Computed values

LDA predicts that NiAl2 in Fm-3m has a lowest optical phonon at the zone centre (negative if imaginary) of 282.5 cm⁻¹.
PET-MAD-S 1.6+D3(BJ) (machine-learned potential) gives BeHg2ZnTe4 in P-4m2 a lowest optical phonon at the zone centre (negative if imaginary) of 25.04 cm⁻¹.
PET-OMAD-S (machine-learned potential) gives Al7PBi2Sb4 in R3m a lowest optical phonon at the zone centre (negative if imaginary) of 25.35 cm⁻¹.
PBEsol gives MgHgGe2As4 in I-4 a lowest optical phonon at the zone centre (negative if imaginary) of 36.49 cm⁻¹.
MACE-MPA-0 (machine-learned potential) predicts that UNi4Al in F-43m has a lowest optical phonon at the zone centre (negative if imaginary) of 51.91 cm⁻¹.
HSE06+D3(BJ) gives As2OS2 in P4/nmm a lowest optical phonon at the zone centre (negative if imaginary) of -327.4 cm⁻¹.
MACE-MPA-0 (machine-learned potential) gives Ca2NiCd3Ga4 in P-4m2 a lowest optical phonon at the zone centre (negative if imaginary) of 28.38 cm⁻¹.
PBEsol predicts that Co4Ga in I4/m has a lowest optical phonon at the zone centre (negative if imaginary) of 174.7 cm⁻¹.
LDA gives SnSiN2 in P-6m2 a lowest optical phonon at the zone centre (negative if imaginary) of -404.8 cm⁻¹.
LDA predicts that LiVPtHg in F-43m has a lowest optical phonon at the zone centre (negative if imaginary) of 155.3 cm⁻¹.
LDA predicts that Ca2Pb4Se3S3 in P2/m has a lowest optical phonon at the zone centre (negative if imaginary) of 34.48 cm⁻¹.
PET-OMat-S (machine-learned potential) predicts that Y2Pt4CdGa in P-3m1 has a lowest optical phonon at the zone centre (negative if imaginary) of 52.37 cm⁻¹.
MACE-MPA-0 (machine-learned potential) predicts that CoGaGe in P4/nmm has a lowest optical phonon at the zone centre (negative if imaginary) of 105.6 cm⁻¹.
MEAM (force field) gives TiNi3 in Pmmn a lowest optical phonon at the zone centre (negative if imaginary) of 134.4 cm⁻¹.
SevenNet-0 (machine-learned potential) gives In2Ga2AsSb3 in R-3m a lowest optical phonon at the zone centre (negative if imaginary) of 30.12 cm⁻¹.
PET-OMat-S (machine-learned potential) gives Y3Ni3Zn2N2 in R-3m a lowest optical phonon at the zone centre (negative if imaginary) of -58.82 cm⁻¹.
PET-OMat-S+D3(BJ) (machine-learned potential) predicts that tetragonal CHN has a lowest optical phonon at the zone centre (negative if imaginary) of 194.8 cm⁻¹.
PET-MAD-S 1.6+D3(BJ) (machine-learned potential) predicts that K2CaH4 in I4/mmm has a lowest optical phonon at the zone centre (negative if imaginary) of 87.97 cm⁻¹.
PET-OMAD-S+D3(BJ) (machine-learned potential) gives SnCd2ZnSe4 in P1 a lowest optical phonon at the zone centre (negative if imaginary) of 25.14 cm⁻¹.
SevenNet-l3i5 (machine-learned potential) gives Co3Ni5Ge4 in P3m1 a lowest optical phonon at the zone centre (negative if imaginary) of 46.96 cm⁻¹.
HSE06+D3(BJ) predicts that SbO2IF8 in P21/c (at 4 GPa) has a lowest optical phonon at the zone centre (negative if imaginary) of 54.58 cm⁻¹.
SevenNet-l3i5 (machine-learned potential) predicts that AuPF6 in Fm-3m has a lowest optical phonon at the zone centre (negative if imaginary) of -52.84 cm⁻¹.
SevenNet-l3i5 (machine-learned potential) gives SrCaS2O8 in R-3 a lowest optical phonon at the zone centre (negative if imaginary) of 43.48 cm⁻¹.
EAM (force field) gives Fe5CoNi6 in Cmmm a lowest optical phonon at the zone centre (negative if imaginary) of 143.8 cm⁻¹.
r²SCAN gives ScNi2TaO6 in R3 a lowest optical phonon at the zone centre (negative if imaginary) of 156.7 cm⁻¹.
PET-OMat-S (machine-learned potential) predicts that Pb2MnMoO6 in I4/m (remark: doubtful: it relaxed to a cell whose proportions differ from the given one's by over 8%) has a lowest optical phonon at the zone centre (negative if imaginary) of -68.56 cm⁻¹.
PET-MAD-S 1.6 (machine-learned potential) gives MgTi2B6 in P6/mmm a lowest optical phonon at the zone centre (negative if imaginary) of 310.8 cm⁻¹.
MACE-MPA-0 (machine-learned potential) gives Cd3Mg3SSe5 in Cm a lowest optical phonon at the zone centre (negative if imaginary) of 34.40 cm⁻¹.
PBEsol gives NaGaCl3Br in P1 a lowest optical phonon at the zone centre (negative if imaginary) of 37.85 cm⁻¹, a mean electronic relative permittivity of 2.677 and a long-wavelength refractive index (mean over directions) of 1.636.
PET-MAD-S 1.6+D3(BJ) (machine-learned potential) gives C6H3I3 in P212121 (1.5 GPa) a lowest optical phonon at the zone centre (negative if imaginary) of 25.75 cm⁻¹.
SevenNet-l3i5 (machine-learned potential) gives MgZn2Se3 in I-4m2 a lowest optical phonon at the zone centre (negative if imaginary) of 58.23 cm⁻¹.
EAM (force field) predicts that Zr2Mo3Ni in R-3m (remark: doubtful: it relaxed to a cell whose proportions differ from the given one's by over 8%) has a lowest optical phonon at the zone centre (negative if imaginary) of 64.14 cm⁻¹.